DFT results

Compound	Symmetry	System	Theory	Remark	Result
Sc5PdNi4	P4/mmm	(110) surface, 8.9 Å film	BEEF-vdW	-	DOS within ~0.2 eV of EF 0.719 states/eV per atom
monoclinic Mg3HfTi2N6	C2/m, no. 12	-	SevenNet-l3i5 (machine-learned potential)	-	incompressibility 200 GPa
Nb5WC2N4	Imm2	neutral N vacancy (next to 6 Nb), 24-atom cell	r²SCAN+SOC	-	DOS within ~0.4 eV of EF 0.274 states/eV per atom
chalcopyrite silver aluminum selenide	-	Pd_Ag, 1 in 10	HSE06	-	ΔE_sub 0.49 eV
(10-10)-oriented β-diniobium carbide surface	P-31m, no. 162	15.6 Å film	HSE06	-	E_vac − EF 3.47 eV
(001)-oriented cubic rhenium ditelluride surface	Pa-3, no. 205	6.5 Å film	r2SCAN	-	specific surface energy 0.35 J/m^2
trigonal Cd3Zn3S2Se4	P3m1, no. 156	Cd_Zn× (next to 3 S and 1 Se), 48-atom cell, from the pure elements	PBEsol	-	energy of formation 0.05 eV
CoCrP2	P21/m	(001) surface, 5.8 Å film	LDA	-	magnetic moment 0.26 Bohr magnetons per atom
hexagonal Sc10Ga3Sb3	P-62m, no. 189	Ga_Sb×, 32-atom cell	r2SCAN	-	DOS within ~0.4 eV of EF 0.684 states/eV per atom
trigonal HfPtS2Se2	P-3m1, no. 164	Sb_Se, 1 in 8	r2SCAN	doubtful: it includes the strain energy of another functional's geometry	ΔE_sub 1.01 eV
orthorhombic FeSnPb	Ima2, no. 46	-	SevenNet-l3i5 (machine-learned potential)	-	isotropic aggregate VS 1.330 km/s; Debye temperature (elastic) 162.6 K
(010)-oriented monoclinic ScBi3O6 surface	P21/c, no. 14	9.2 Å film	HSE06	-	specific surface energy 0.42 J/m^2